Computed values

compound; symmetry; system; functional; remark; E_surf [J m-2]
K4H3F (100); I4/mmm; 11.0 Å film; hybrid DFT (HSE06); -; 0.1
BaAgInP2 (001); C2/m; 9.1 Å film; DFT (r2SCAN); -; 0.4
CaMg5Pt6 (010); Cmmm; 19.1 Å film; hybrid DFT (HSE06); doubtful: it includes the strain energy of another functional's geometry; 1.5
iridium (Ir); R-3m; (10-11) surface plane, 11.7 Å film; WC; doubtful: it includes the strain energy of another functional's geometry; 2.8
LaPdSi (110); I4_1md; 12.0 Å film; MS-PBEl; doubtful: it includes the strain energy of another functional's geometry; 1.1
Ru4FeGa5; P4/mmm; (110) surface, 8.4 Å film; HSE03; doubtful: it includes the strain energy of another functional's geometry; 1.6
CoNi3 (11-20); P-6m2; 4.9 Å film; EAM (force field); -; 2.1
YFe4Sn6 (001); I-42m; 4.7 Å film; hybrid DFT (HSE06); doubtful: it includes the strain energy of another functional's geometry; 0.7